DFT (PBEsol) gives InAl3Sb4 in P3m1 (+1% biaxial strain in the (11-20) plane) a lowest optical phonon at the zone centre (negative if imaginary) of 31.86 cm⁻¹. DFT (PBEsol) gives TaAu in P4/nmm (+2.4% uniaxial strain along [100], other dimensions held) a lowest optical phonon at the zone centre (negative if imaginary) of 41.70 cm⁻¹. PET-OMat-S (machine-learned potential) predicts that Zn2STe in P3m1, #156 has a lowest optical phonon at the zone centre (negative if imaginary) of 27.82 cm⁻¹. HISS predicts that Li2Al2SeS3 in C2, #5 has a lowest optical phonon at the zone centre (negative if imaginary) of 112.3 cm⁻¹. Measurements on unstrained Al2TiO5 (Cmcm) find a refractive index of 2.06 (at 589 nm, greatest principal value). DFT (r2SCAN) predicts that β-Al2TiO5 (-1.2% uniaxial strain along [010]) has a lowest optical phonon at the zone centre (negative if imaginary) of 172.8 cm⁻¹, a mean electronic relative permittivity of 3.848 and a long-wavelength refractive index (mean over directions) of 1.962. MACE-MPA-0 (machine-learned potential) gives TaPt in Pmma (+2% uniaxial strain along [001]) a lowest optical phonon at the zone centre (negative if imaginary) of 32.39 cm⁻¹. DFT (PBEsol) gives SrO2 in Immm, #71 (at 7.5 GPa) a lowest optical phonon at the zone centre (negative if imaginary) of 205.0 cm⁻¹. DFT (PBEsol) predicts that SrCa5O6 in C2/m, #12 (-1% biaxial strain in the (001) plane) has a lowest optical phonon at the zone centre (negative if imaginary) of 154.3 cm⁻¹, a mean electronic relative permittivity of 3.873 and a long-wavelength refractive index (mean over directions) of 1.968. HISS gives HfZnCuAl in F-43m, #216 a lowest optical phonon at the zone centre (negative if imaginary) of 140.5 cm⁻¹. In experiments on MgS (Fm-3m), the refractive index is 2.271 (at 589 nm, 298 K). In experiments on MgS (rock-salt, Fm-3m), the electronic permittivity is 5.11. DFT (PBEsol) predicts that MgS in P3m1 has a lowest optical phonon at the zone centre (negative if imaginary) of 45.14 cm⁻¹, a mean electronic relative permittivity of 4.141, a long-wavelength refractive index (mean over directions) of 2.035 and a birefringence (extraordinary less ordinary index) of 0.018. GFN1-xTB (tight binding) predicts that Ga2Al2P3Sb in R3m, #160 (+2.25% shear strain between [0001] and [1-100]) has a lowest optical phonon at the zone centre (negative if imaginary) of 27.35 cm⁻¹. r²SCAN+D3(BJ) predicts that IrSnSe4 in C2/m, #12 (-1.6% biaxial strain in the (100) plane) has a lowest optical phonon at the zone centre (negative if imaginary) of 62.93 cm⁻¹. DFT (PBEsol) gives Rb2AgAsF6 in Fm-3m, #225 (on the lattice of Rb2NaAsF6) a lowest optical phonon at the zone centre (negative if imaginary) of -70.26 cm⁻¹, a mean electronic relative permittivity of 3.267, a long-wavelength refractive index (mean over directions) of 1.808 and a birefringence (extraordinary less ordinary index) of 0.000. r²SCAN+D4 predicts that CsCaCO3F in P-6m2, #187 (on the lattice of CsSrCO3F) has a lowest optical phonon at the zone centre (negative if imaginary) of -136.5 cm⁻¹, a mean electronic relative permittivity of 2.439, a long-wavelength refractive index (mean over directions) of 1.562 and a birefringence (extraordinary less ordinary index) of -0.106. DFT (PBEsol) predicts that Mn2CoSn in F-43m (+1.2% uniaxial strain along [111]) (remark: doubtful) has a lowest optical phonon at the zone centre (negative if imaginary) of 184.6 cm⁻¹. hybrid DFT (HSE06) predicts that CaCd2Zn2Te5 in R3m, #160 (+1.5% uniaxial strain along [0001]) has a lowest optical phonon at the zone centre (negative if imaginary) of 15.14 cm⁻¹.